Simulation summary

Crystal & Space group & Functional & Volume [Å³/atom] \\
\hline
InGaAl2O6 & P-3m1, trigonal & PBEsol & 10.3 \\